TlMn2Cl5 (Cmcm) | HSE06 hybrid DFT | calculated least direct gap 5.00 eV | calculated band gap with spin-orbit coupling 4.84 eV
tetragonal As2DyGdO2Zn2 (P4mm) | r2SCAN meta-GGA | electron density of states mass 0.59 m_e | effective density of conduction states at 300 K 1.1e+19 per cm³ | distance to the next conduction band of its spin 0.01 eV | hole mass 0.40 m_e | hole density of states mass 2.5 m_e | effective density of valence states at 300 K 1e+20 per cm³
tetragonal Fe2P2Yb (I4/mmm) | r2SCAN meta-GGA | net moment 0.00 μB/atom
monoclinic C18H10Cl2N2O4 (P21/c) | r²SCAN+rVV10 | field gradient Vzz (N) -8.15 ×10²¹ V/m² | field gradient's asymmetry (N) 0.30 | quadrupole coupling size (N) 4.03 MHz | highest NQR line (N) 3.32 MHz | field gradient Vzz (Cl) 36.9 ×10²¹ V/m² | field gradient's asymmetry (Cl) 0.15